First-principles data

1. ordered GeS₀.₅Se₀.₂₅Te₀.₂₅ (010) in P2₁/m, 7.8 Å film: DFT (r2SCAN) E_vac − E_CBM 4.08 eV
2. ordered VW₀.₅Mo₀.₅Te₄ in P3m1, neutral Mo monovacancy, 48-atom cell: SCAN+rVV10 (remark: doubtful) total spin moment per cell 8 Bohr magnetons
3. Fe5 Si1 in P-3m1: PET-OMat-S (machine-learned potential) formation enthalpy -0.20 eV per atom
4. Sb6S4Te5 in C2/m: PET-MAD-S 1.6+D3(BJ) (machine-learned potential) Voigt–Reuss–Hill shear modulus 16.68 GPa, Young's modulus E in the Hill approximation 42.53 GPa, Hill-averaged Poisson ratio 0.275
5. Ba5Sr5Mg2 in C2/m, neutral Mg vacancy, 36-atom cell, from the pure elements: hybrid DFT (HSE06) (remark: doubtful: it includes the strain energy of another functional's geometry) formation energy E_f 0.58 eV
6. MgLaCuGa2 in I-4m2, (100) surface, 8.5 Å film: r²SCAN+SOC (remark: doubtful: it includes the strain energy of another functional's geometry) surface energy σ 1.15 J m-2
7. Cu4 La3 Ru2 in C2/m: optB88-vdW calculated energy band gap 0.00 eV
8. Au2 Ga2 Ni1 Pd1 Pt2 in P4mm: DFT (r2SCAN) calculated energy band gap 0.00 eV
9. Pd7 Ti3 in C2/m: MEAM (force field) compression modulus 176 GPa
10. ordered Sn₀.₃₇₅Si₀.₁₂₅Ge₀.₅ in Cm, neutral Ge monovacancy (site 8 of 8), 48-atom cell: hybrid DFT (HSE06) (remark: doubtful: a label or description may not fit the structure that was computed) average DOS within approximately ±0.4 eV of the Fermi level 0.123 states/eV per atom
11. Al4 Ni3 Rh1 in P4/mmm, Ni-site Mn (site 1 of 2), 1 in 12: N12 substitutional energy 0.79 eV
12. B1 Hf1 in Cmcm: DFT (PBEsol) formation enthalpy -0.77 eV per atom; vs expt.: B1 Hf1 (phase not stated): formation enthalpy = -47 kcal/mol, or -1.02 eV/atom (298 K)